DFT results

TlVC2 [R3m], (11-20) surface, 7.0 Å film
functional: DFT-PBEsol
ionization potential (IP): 3.85 eV

SnZnCTe [R3m], neutral Sn-on-Zn antisite (SnZn), 28-site supercell
functional: DFT-PBEsol
density of states within about 0.4 eV of the Fermi energy: 0.234 states/eV per atom

titanium monosilicide [Cmmm], neutral Ti vacancy defect (VTi), Si-rich limit, 32-atom supercell
functional: DFT-PBEsol
defect formation energy: 0.34 eV

BiAlCo2(001) surface [P21], 5.0 Å thick
functional: DFT-PBE
E_vac − EF: 4.05 eV

NiAg [Pm-3m]
functional: MACE-MPA-0 (machine-learned potential)
volume per atom: 14.5 Å³/atom

Ti4VCrC4 [P-1]
functional: WC
density of states within about 0.4 eV of the Fermi energy: 0.543 states/eV per atom

NbVC [P3m1]
functional: DFT-PBEsol
density of states within about 0.2 eV of the Fermi energy: 0.608 states/eV per atom
mean Fermi speed: 2.345 10⁵ m/s

AlAg3 [Pm-3m], neutral Ag vacancy, 32-atom cell
functional: PBE+D3(BJ)
density of states within about 0.4 eV of the Fermi energy: 0.329 states/eV per atom

W2MoSi6 [C222], (001) surface, 6.6 Å film
functional: DFT-r2SCAN
mean distance to the closest neighbouring atom: 2.512 Å
separation of the film's two opposite outermost atomic planes: 4.495 Å
minimum interatomic distance: 2.443 Å

Sb4S3Te3 [P-1], neutral Te vacancy defect (VTe) (3-fold site), 30-site supercell
functional: DFT-HSE06
calculated largest energy gap near the Fermi level: 0.460 eV
calculated occupied-unoccupied gap: 0.460 eV

BiScO2S [P-6m2], neutral O vacancy defect (VO) (4-fold site), 30-site supercell
functional: LAK
calculated largest energy gap near the Fermi level: 1.168 eV
calculated occupied-unoccupied gap: 1.168 eV

AlInNSb(11-20) surface [P3m1], 3.9 Å thick
functional: DFT-PBEsol
surface formation energy: 0.25 J/m²

MgCaC2N4(010) surface [C2/m], 8.6 Å thick
functional: DFT-PBEsol
mean distance to the closest neighbouring atom: 1.487 Å
separation of the film's two opposite outermost atomic planes: 7.021 Å
minimum interatomic distance: 1.228 Å

BiSb3Se4Te2, neutral Se vacancy defect (VSe) (site 3 of 4) in a sheet, 20-site supercell
functional: rev-vdW-DF2
electron affinity (EA): 4.78 eV

lutetium monosulfide(10-10) surface [P63/mmc], 18.8 Å thick
functional: vdW-DF2
E_vac − EF: 3.41 eV

CdCu2 [I4/mmm], (110) surface, 8.7 Å film
functional: PET-MAD-S 1.6 (machine-learned potential)
surface formation energy: 1.17 J/m²